Calculated properties

## SnGeSeTe in No. 160, -1.5% biaxial strain in the (0001) plane
B3LYP results
remark: doubtful: the step to a band edge, which was taken from another method's bands, may not hold here
theoretical smallest direct gap: 0.901 eV

## HfCrCN in P3m1
PET-OMat-S (machine-learned potential) results
shear modulus (Hill average): 183.3 GPa
Young's modulus (Hill average): 454.7 GPa
elastic constant C11: 517.1 GPa
elastic constant C12: 146.7 GPa
elastic constant C13: 161.3 GPa
elastic constant C33: 676.6 GPa

## SrCaRuO$_{4}$ in No. 107
LDA results
magnetic moment: 0.00 μB per atom

## ordered TiSi$_{0.5}$Ge$_{0.5}$ in No. 47, at 5 GPa
optB88-vdW results
density of states within about 0.2 eV of the Fermi level: 0.583 states/eV per atom

## Mn$_{2}$ZrTiO$_{6}$ in No. 146
LDA+U results
largest spin moment on one atom: 4.530 μB

## Fe$_{3}$Pt in No. 221
LDA results
remark: doubtful
density of states within about 0.2 eV of the Fermi level: 1.488 states/eV per atom
mean Fermi velocity: 3.687 10⁵ m/s

## NiBrI in No. 160, +2% biaxial strain in the (0001) plane, other dimensions held
rev-vdW-DF2 results
largest spin moment on one atom: 1.247 μB
energy relative to the unstrained cell: 5.868 meV/atom
mean in-plane stress, positive in tension: 1.879 GPa

## Cu2O in Pn-3m
GW (G0W0@PBEsol) results
theoretical band gap: 1.16 eV
measured: band gap = 2.1 eV (cuprite)